HfZrO4 [Pc], Al on Zr's site next to interstitial H, an ordered alloy, in its lowest form at each charge
functional: r2SCAN
remark: not checked against measurements
transition level above valence band (0/-2): 3.57 eV
pressure coefficient of the transition level's height above the valence band (0/-2): 8 meV/GPa
pressure coefficient of the transition level's depth below the conduction band (0/-2): 5 meV/GPa

interstitial metal atom, Ge, in a-SiN:H with hydrogen concentration of 20 at.%, mean over cells' lowest sites
functional: PBEsol on r²SCAN geometries
remark: not checked against measurements; the glass is a bond-switching model; the guest binds to a flaw of the glass in some cells; a charge between them is left out, as it didn't stay on the guest; inside a band
transition level above valence band (+4/+2): -0.65 eV

beta-Si3N4, gold substitutional on silicon, net spin 1 μB at charge -2 and 0 μB at charge -3
functional: HISS
remark: this method missed its lab check
transition level above valence band (-2/-3): 4.05 eV
transition level below conduction band (-2/-3): 2.58 eV

ordered Ga0.125Al0.875N [Cm, monoclinic], interstitial ruthenium, an ordered alloy
functional: r²SCAN with HSE06 band edges
remark: a lower state may be missing; less sure for a partly filled d or f shell; the host's gap may be too narrow
transition level above valence band (0/-1): 4.03 eV
transition level below conduction band (0/-1): 1.20 eV
transition level above valence band (-1/-2): 4.78 eV
transition level below conduction band (-1/-2): 0.45 eV

baddeleyite-type HfO2, complex formed by an oxygen monovacancy and a niobium substitutional on hafnium, on the O site with 3 Hf neighbours at a mean 2.08 Å, net spin 1 μB at charge -2 and 2 μB at charge -3, in a metastable form at charge -2
functional: r2SCAN
remark: the spin is unsure; this method missed its lab check
transition level above valence band (-2/-3): 4.42 eV
transition level below conduction band (-2/-3): 0.16 eV

tin adatom on a free-standing trigonal-prismatic (2H) WSe2 monolayer
functional: r²SCAN+rVV10
remark: such values missed their lab check
transition level above valence band (+2/+1): -0.44 eV
transition level below conduction band (+2/+1): 2.15 eV
transition level relative to the vacuum level (+2/+1): -5.79 eV
transition level above valence band (+1/0): 0.51 eV
transition level below conduction band (+1/0): 1.19 eV
transition level relative to the vacuum level (+1/0): -4.84 eV

an extra Mg atom in organosilicate glass (SiCOH) with two methyl groups to three Si, mean over cells' lowest sites
functional: PBEsol on r²SCAN geometries
remark: not checked against measurements; the glass is a bond-switching model
transition level above valence band (+2/0): 3.13 eV

indium gallium zinc oxide InGaZnO4 [P2/m, monoclinic], complex formed by antisite zinc on the gallium sublattice and a tin substitutional on indium, with its cations ordered, in its lowest form at each charge
functional: HSEsol
remark: not checked against measurements
transition level above valence band (+1/0): 0.29 eV
pressure coefficient of the transition level's height above the valence band (+1/0): -13 meV/GPa
pressure coefficient of the transition level's depth below the conduction band (+1/0): 36 meV/GPa

wurtzite ZnO [P63mc], Mn on Zn's site, net spin 3 μB at charge +2 and 4 μB at charge +1
functional: DD-r²SCAN
transition level above valence band (+2/+1): 0.41 eV
transition level below conduction band (+2/+1): 2.94 eV

2H-WS2 [P6_3/mmc, hexagonal], interstitial ruthenium
functional: HSE06
remark: a lower state may be missing; less sure for a partly filled d or f shell; this method missed its lab check
transition level above valence band (0/-1): 0.96 eV
transition level below conduction band (0/-1): 0.63 eV

Ta3N5 [Cmcm], As on Ta's site, on the 8f site with 6 N neighbours at a mean 2.09 Å
functional: HSE06
transition level above valence band (+4/+3): 0.74 eV
transition level below conduction band (+4/+3): 1.53 eV

CaF2 [Fm-3m], W on Ca's site
functional: DD-RSH-CAM
remark: spin-orbit coupling matters here, and is left out; less sure for a partly filled d or f shell; the host's gap may be too wide
transition level above valence band (+3/+2): 5.79 eV
transition level below conduction band (+3/+2): 7.55 eV
transition level above valence band (+2/+1): 8.36 eV
transition level below conduction band (+2/+1): 4.99 eV
transition level above valence band (+1/0): 10.90 eV
transition level below conduction band (+1/0): 2.44 eV

Te_S defect in a free-standing 1T-SnS2 monolayer
functional: dielectric-dependent range-separated hybrid r²SCAN
remark: one charge is never the lowest in HSE06 (negative U); such values missed their lab check
transition level above valence band (+2/+1): 0.87 eV
transition level below conduction band (+2/+1): 2.71 eV
transition level relative to the vacuum level (+2/+1): -7.15 eV
transition level above valence band (+1/0): 0.79 eV
transition level below conduction band (+1/0): 2.80 eV
transition level relative to the vacuum level (+1/0): -7.24 eV

sapphire (Al2O3), bromine substitutional on oxygen, net spin 1 μB at charge +2 and 0 μB at charge +1, in a metastable form at charge +2
functional: HISS
remark: one charge is never the lowest (negative U); this method missed its lab check
transition level above valence band (+2/+1): 0.75 eV
transition level below conduction band (+2/+1): 8.69 eV

Al7BN8 [Cm, monoclinic], interstitial carbon, an ordered alloy
functional: HSE06
remark: a lower state may be missing; the host's gap may be too narrow; this method missed its lab check
transition level above valence band (+4/+2): 1.29 eV
transition level below conduction band (+4/+2): 3.77 eV
transition level above valence band (+2/0): 2.56 eV
transition level below conduction band (+2/0): 2.50 eV

cristobalite-like GeSe2 [I-42d, tetragonal], interstitial magnesium
functional: r²SCAN+rVV10 with HSE06 band edges
remark: a lower state may be missing
transition level above valence band (+2/0): 1.37 eV
transition level below conduction band (+2/0): 1.00 eV

zinc-blende InP, carbon substitutional on phosphorus
functional: DD-RSH-CAM + a hydrogenic model with r²SCAN's band mass
remark: this method missed its lab check
transition level above valence band (0/-1): 0.04 eV
transition level below conduction band (0/-1): 1.41 eV
experimental value: InP (F-43m): defect level above the valence band = 41.3 meV (for C, acceptor, P site), defect level above the valence band = 41 meV (for C, acceptor, P site)

α-AlF3, interstitial oxygen
functional: HSE06
remark: a lower state may be missing; the host's gap may be too narrow; this method missed its lab check
transition level above valence band (+1/0): 1.99 eV
transition level below conduction band (+1/0): 8.54 eV
transition level above valence band (0/-1): 6.24 eV
transition level below conduction band (0/-1): 4.30 eV

magnesium oxide MgO [Fm-3m, cubic], phosphorus substitutional on oxygen, net spin 2 μB at charge +1 and 1 μB at charge 0
functional: HISS
remark: this method missed its lab check
transition level above valence band (+1/0): 2.70 eV
transition level below conduction band (+1/0): 5.11 eV

Ni_Se defect in a free-standing 1T-PtSe2 monolayer
functional: r²SCAN+rVV10+SOC
remark: such values missed their lab check
transition level above valence band (+1/0): -0.32 eV
transition level below conduction band (+1/0): 1.72 eV
transition level relative to the vacuum level (+1/0): -6.07 eV
transition level above valence band (0/-1): 1.39 eV
transition level below conduction band (0/-1): 0.01 eV
transition level relative to the vacuum level (0/-1): -4.36 eV

zinc-blende SiGe [F-43m], Cu on Si's site, an ordered alloy, in its lowest form at each charge
functional: r2SCAN
remark: the spin is unsure; not checked against measurements
transition level above valence band (0/-1): 0.18 eV
pressure coefficient of the transition level's height above the valence band (0/-1): -6 meV/GPa
pressure coefficient of the transition level's depth below the conduction band (0/-1): -11 meV/GPa

InAl7N8 [Cm], Sb on Al's site, an ordered alloy, on the 2a site with 4 N neighbours at a mean 1.91 Å
functional: r²SCAN with HSE06 band edges
remark: a charge may not be stable; the host's gap may be too narrow
transition level above valence band (0/-1): 4.45 eV
transition level below conduction band (0/-1): 0.08 eV

molybdenum vacancy in an isolated 2H-phase MoS2 monolayer stretched biaxially by 4%
functional: dielectric-dependent range-separated hybrid r²SCAN
remark: such values missed their lab check
transition level above valence band (-1/-2): 1.88 eV
transition level below conduction band (-1/-2): -0.12 eV
transition level relative to the vacuum level (-1/-2): -4.48 eV

Ge4Se3S [P-1], interstitial B, an ordered alloy
functional: r²SCAN+rVV10 with HSE06 band edges
remark: a lower state may be missing; a charge may not be stable
transition level above valence band (+3/+1): 0.28 eV
transition level below conduction band (+3/+1): 1.18 eV
transition level above valence band (-1/-2): 0.86 eV
transition level below conduction band (-1/-2): 0.60 eV
transition level above valence band (-2/-3): 1.05 eV
transition level below conduction band (-2/-3): 0.40 eV

zinc-blende GaSb [F-43m, cubic], hydrogen substitutional on antimony
functional: r²SCAN+rVV10 with HSE06 band edges
remark: an unsure finite-size correction; a charge may not be stable; spin-orbit coupling matters here, and is left out
transition level above valence band (+2/0): 0.07 eV
transition level below conduction band (+2/0): 0.81 eV

sinoite (Si2ON2), zirconium substitutional on silicon
functional: DD-RSH-CAM
remark: less sure for a partly filled d or f shell; the host's gap may be too wide
transition level above valence band (+1/0): 0.93 eV
transition level below conduction band (+1/0): 7.17 eV

an extra Mo atom in amorphous GeSe2, mean over cells' lowest sites
functional: r2SCAN
remark: not checked against measurements; a learned potential made the glass; the guest binds to a flaw of the glass in some cells
transition level above valence band (+1/0): 0.35 eV

hexagonal GaN, complex formed by interstitial hydrogen and a fluorine substitutional on nitrogen, in its lowest form at each charge
functional: HSE06
remark: the pair may not be bound; not checked against measurements
transition level above valence band (+3/+1): 1.19 eV
pressure coefficient of the transition level's height above the valence band (+3/+1): -13 meV/GPa
pressure coefficient of the transition level's depth below the conduction band (+3/+1): 51 meV/GPa

romarchite (SnO), interstitial sodium
functional: r²SCAN+rVV10 with HSE06 band edges + a hydrogenic model with r²SCAN's band mass
remark: an unsure finite-size correction; a lower state may be missing; this method missed its lab check
transition level above valence band (+1/0): 0.26 eV
transition level below conduction band (+1/0): 0.01 eV

O2-for-Se substitution in a free-standing octahedral (1T) ZrSe2 monolayer
functional: HSE06
remark: the same atoms are lower as another defect; such values missed their lab check
transition level above valence band (0/-2): 0.72 eV
transition level below conduction band (0/-2): 0.49 eV
transition level relative to the vacuum level (0/-2): -5.46 eV

wurtzite CdS [P6_3mc, hexagonal], sodium substitutional on cadmium
functional: DD-RSH-CAM
remark: this method missed its lab check
transition level above valence band (+1/-1): 0.66 eV
transition level below conduction band (+1/-1): 2.15 eV

B-Ta2O5 [C2/c], C on O's site, on the 8f site with 2 Ta neighbours at a mean 1.92 Å
functional: DD-RSH-CAM
transition level above valence band (+4/+2): 3.93 eV
transition level below conduction band (+4/+2): 1.72 eV